Calculations on a (010)-oriented Sc5Sb4Se surface (Immm) (8.6 Å film) with DFT (LDA) (remark: doubtful) yield a N(E) within ~0.2 eV of EF of 0.332 states/eV per atom.
With DFT-r2SCAN, we obtain for aluminum at the lead position in PbS2 (Pa-3) (1 in 16) a unit cell dimension a of 6.844 Å, an average distance from the dopant site to its 6 nearest neighbors of 2.457 Å and a volume change per atom of -3.593 %.
With WC, we obtain for gold at the magnesium position in Rb3MgH5 (I4/mcm) (1 in 4) a total spin moment ms of the cell of 1 μB and a largest on-site spin moment of 0.289 μB.
Calculations on silver at the platinum position in RuPt2Al4 (R-3m) (1 in 8) with HISS (remark: doubtful) yield a N(E) within ~0.4 eV of EF of 0.172 states/eV per atom.
Calculations on CdGeN2 (I-42d) with PBE0-1/3 yield a computed largest gap near EF of 3.471 eV and a computed electronic gap between occupied and empty levels of 3.471 eV.
With DFT-r2SCAN, we obtain for a neutral nickel vacancy (site 1 of 5) in ordered Ni2Ge0.75Si0.25 (Imm2) (36-atom cell, from the pure elements) an energy of formation of -0.01 eV.
With DFT-r2SCAN, we obtain for a (101)-oriented Hf4FePt surface (P4/mcc) (4.2 Å film) an E_vac − EF of 3.74 eV.
With DFT-r2SCAN, we obtain for a (100)-oriented Ba3LaO4 surface (I4/mmm) (8.0 Å film) an average nearest-neighbour interatomic distance of 2.535 Å, a film thickness (nucleus to nucleus) of 5.752 Å and a shortest interatomic contact of 2.359 Å.